{"compound": "gas-phase reaction SiMe3(vinyl) → SiMe3 + vinyl", "method": "a collision-limit estimate on ωB97M(2)//PBE0-D3(BJ)", "remark": "not checked against measurements", "log10 of an upper bound on the high-pressure rate constant in s⁻¹ at 200 °C": -27.8, "log10 of an upper bound on the high-pressure rate constant in s⁻¹ at 300 °C": -19.7, "log10 of an upper bound on the high-pressure rate constant in s⁻¹ at 400 °C": -13.9}
{"compound": "gas-phase reaction [Zn(OH)2]2 → 2 Zn(OH)2", "method": "a collision-limit estimate on PBE0-D3(BJ)", "remark": "not checked against measurements", "log10 of an upper bound on the high-pressure rate constant in s⁻¹ at 200 °C": 2.2, "log10 of an upper bound on the high-pressure rate constant in s⁻¹ at 300 °C": 5.0, "log10 of an upper bound on the high-pressure rate constant in s⁻¹ at 400 °C": 6.9}
{"compound": "the gas-phase reaction AsF2 → AsF + F", "method": "a collision-limit estimate on ωB97M-V//PBE0-D3(BJ)", "remark": "not checked against measurements", "log10 of an upper bound on the high-pressure rate constant in s⁻¹ at 200 °C": -33.0, "log10 of an upper bound on the high-pressure rate constant in s⁻¹ at 300 °C": -24.4, "log10 of an upper bound on the high-pressure rate constant in s⁻¹ at 400 °C": -18.4}
{"compound": "gas-phase reaction Fe(CO)4(NH3) → Fe(CO)3(NH3) + CO", "method": "a collision-limit estimate on ωB97M(2)//PBE0-D3(BJ)", "remark": "not checked against measurements; far from the other functionals; a ground state's spin is unsure", "log10 of an upper bound on the high-pressure rate constant in s⁻¹ at 200 °C": -4.0, "log10 of an upper bound on the high-pressure rate constant in s⁻¹ at 300 °C": 0.0, "log10 of an upper bound on the high-pressure rate constant in s⁻¹ at 400 °C": 2.8}
{"compound": "gas-phase reaction WO2 → WO + O", "method": "a collision-limit estimate on CCSD(T)//PBE0-D3(BJ)", "remark": "not checked against measurements; spin-orbit coupling is treated only roughly; a ground state's spin is unsure", "log10 of an upper bound on the high-pressure rate constant in s⁻¹ at 200 °C": -56.3, "log10 of an upper bound on the high-pressure rate constant in s⁻¹ at 300 °C": -43.6, "log10 of an upper bound on the high-pressure rate constant in s⁻¹ at 400 °C": -34.7}
{"compound": "gas-phase reaction Fe(cod)(CO)3 → Fe(cod)(CO)2 + CO", "system": "cod: 1,5-cyclooctadiene", "method": "a collision-limit estimate on CCSD(T)//PBE0-D3(BJ)", "remark": "not checked against measurements", "log10 of an upper bound on the high-pressure rate constant in s⁻¹ at 200 °C": 2.9, "log10 of an upper bound on the high-pressure rate constant in s⁻¹ at 300 °C": 5.7, "log10 of an upper bound on the high-pressure rate constant in s⁻¹ at 400 °C": 7.6}
{"compound": "gas-phase reaction GeF3Cl → GeF2Cl + F", "method": "a collision-limit estimate on ωB97M-V//PBE0-D3(BJ)", "remark": "not checked against measurements", "log10 of an upper bound on the high-pressure rate constant in s⁻¹ at 200 °C": -37.7, "log10 of an upper bound on the high-pressure rate constant in s⁻¹ at 300 °C": -28.0, "log10 of an upper bound on the high-pressure rate constant in s⁻¹ at 400 °C": -21.2}
{"compound": "gas-phase reaction SnI2 → SnI + I", "method": "a collision-limit estimate on r2SCAN-D4//PBE0-D3(BJ)", "remark": "not checked against measurements; spin-orbit coupling is treated only roughly", "log10 of an upper bound on the high-pressure rate constant in s⁻¹ at 200 °C": -12.6, "log10 of an upper bound on the high-pressure rate constant in s⁻¹ at 300 °C": -7.7, "log10 of an upper bound on the high-pressure rate constant in s⁻¹ at 400 °C": -4.2}